Simulation summary

When a bismuth substitutional on selenium (next to 3 Cd and 1 Ga) in monoclinic GaCd₂AgS₂Se₂ (space group No. 8) (1-in-8 replacement) is calculated with DFT-PBEsol (remark: doubtful: the moment doesn't fit the electron count, so bands are partly filled on this k-mesh), the net spin moment of the cell is 0.693 μB and the largest spin moment on one atom is 0.159 μB.
We ran DFT-PBEsol on a bromine substitutional on tellurium in tetragonal MgLi₂GeTe₄ (space group No. 82) (1-in-16 replacement) and found that its net spin moment of the cell is 1 μB and its largest spin moment on one atom is 0.223 μB.
When As substituting for O in Hf2N2O (space group I4/mmm) (1 in 5) is calculated with TM, the net spin moment of the cell is 1 μB and the largest spin moment on one atom is 0.336 μB.
We ran DFT (r2SCAN) on a strontium substitutional on vanadium in scheelite VLuO₄ (1-in-8 replacement) and found that its net spin moment of the cell is 3 μB and its largest spin moment on one atom is 0.511 μB.
We ran PBEsol+SOC on a gold substitutional on aluminum in α-Al₂O₃ (space group No. 167) (1-in-16 replacement) and found that its net spin moment of the cell is 1.963 μB, its largest spin moment on one atom is 0.850 μB and its largest orbital moment on one atom, in size is 0.277 μB.
When Mn substituting for Ta (site 3 of 4) in Ta4V2C3 (space group P3m1) (1 in 16) is calculated with r2SCAN+rVV10 (remark: doubtful), the net spin moment of the cell is 2.408 μB.
We ran DFT-PBEsol on the neutral oxygen self-interstitial in tetragonal IrRb₄O₄ (space group No. 87) (36-atom supercell) (remark: not the ground state) and found that its net spin moment of the cell is 12 μB and its largest spin moment on one atom is 1.290 μB.
When Re substituting for In in wolframite-type InVO4 (space group P2/c) (1 in 4) is calculated with TPSS, the net spin moment of the cell is 4 μB and the largest spin moment on one atom is 1.615 μB.
When a neutral missing barium atom (12-fold site) in tetragonal Er₂Ba₃O₅Cl₂ (space group No. 139) (24-atom supercell) is calculated with SCAN+rVV10, the net spin moment of the cell is 14 μB and the largest spin moment on one atom is 3.183 μB.
When a neutral palladium antisite on the scandium site in tetragonal NiPd₂Sc (space group No. 123) (32-atom supercell) is calculated with MS0 (remark: doubtful), the net spin moment of the cell is 6.76 μB.
We ran HISS on a neutral O interstitial in TlCoCl3 (space group P63/mmc) (30-atom cell) and found that its net spin moment of the cell is 18 μB and its largest spin moment on one atom is 2.725 μB.
We ran DFT-PBEsol on a neutral Sc-on-Ge antisite in YScGe2O7 (space group C2) (33-atom cell) and found that its net spin moment of the cell is 1 μB and its largest spin moment on one atom is 0.202 μB.